* Zn2SnGeSb4 (space group I-4): HSE06 calculated energy band gap 0.48 eV
* Ag$_2$BeSe$_4$Si (space group I$\bar{4}$): HSE06 calculated energy band gap 2.44 eV